Calculated properties

## Cs$_{2}$ScAgF$_{6}$ (110) surface [Fm$\bar{3}$m], film thickness 9.5 Å
HSE results
theoretical smallest direct gap: 4.605 eV

## Ba$_{2}$TiRuO$_{6}$ [I4/mmm], neutral native oxygen interstitial, supercell size: 30 atoms, reference: pure elements
MACE-MPA-0 (machine-learned potential) results
defect formation energy: 1.85 eV

## BeCd$_{3}$Te$_{4}$ (100) surface [I$\bar{4}$2m], film thickness 9.4 Å
GGA-PBEsol results
surface energy: 0.74 J/m2

## RuCuAl$_{3}$ [I4mm]
r²SCAN results
lattice constant a: 3.123 Å
lattice constant c: 13.87 Å

## SnPtS$_{2}$Te$_{2}$ (110) surface [Imm2], film thickness 10.8 Å
GGA-PBEsol results
surface energy: 0.46 J/m2

## Ta3Mo4Cr [P4/mmm], (110) surface, 4.5 Å film
SevenNet-0 (machine-learned potential) results
surface energy: 2.42 J/m2

## LaSi [Cmcm]
HSE results
density of states within about 0.4 eV of the Fermi level: 0.560 states/eV per atom
shear modulus (Hill average): 50.12 GPa
Young's modulus (Hill average): 121.4 GPa
Poisson's ratio (Hill average): 0.211
longitudinal speed of sound in a polycrystal: 5.019 km/s
transverse speed of sound in a polycrystal: 3.038 km/s

## AuSn$_{5}$P$_{4}$ [I4/mmm]
BEEF-vdW results
remark: doubtful: it includes the strain energy of another functional's geometry
energy of formation: 0.02 eV/atom

## Ir$_{6}$Rh$_{6}$TiAl$_{3}$ [Fmm2]
vdW-DF3-opt1 results
remark: doubtful: it includes the strain energy of another functional's geometry
energy of mixing from Ir3Rh3Al2 and Ir3Rh3Ti2 in the Pmmm structure: -9.431 meV/atom

## Y5Pd2Ag [Fmmm]
r²SCAN results
lattice constant a: 10.99 Å
lattice constant b: 10.99 Å
lattice constant c: 13.48 Å

## Sr$_{3}$Pd$_{4}$Sb$_{4}$ [Immm], neutral missing palladium atom (3-fold site), supercell size: 33 atoms, reference: pure elements
GGA-PBEsol results
defect formation energy: 1.02 eV

## BaY$_{3}$Ru, film, in (001) orientation,, roughly 13 angstroms thick, using the ordered phase's crystallographic axes, outermost barium atoms replaced by lanthanum
HSE results
remark: doubtful
work function: 3.12 eV

## BaCu$_{4}$P$_{2}$ (110) surface [C2/m], film thickness 3.8 Å
r2SCAN+SOC results
density of states within about 0.2 eV of the Fermi level: 0.237 states/eV per atom

## CaB$_{2}$S$_{4}$ [Cc]
r²SCAN results
lattice constant a: 6.471 Å
lattice constant b: 14.62 Å
lattice constant c: 6.047 Å

## rock-salt GaN [Fm-3m], Pt substituting for Ga, 1 in 27
HSE results
theoretical widest gap near the Fermi level: 1.834 eV
theoretical gap between filled and empty levels: 0.000 eV
expt.: undoped GaN (2H, P63mc): band gap 3.4 eV

## Heusler Co2MnGa [Fm-3m]
LDA results
density of states within about 0.4 eV of the Fermi level: 0.755 states/eV per atom
spin polarisation near the Fermi level: 62.61 %
largest spin moment on one atom: 2.524 μB
expt.: ordered moment 3 μB (L21, for Mn)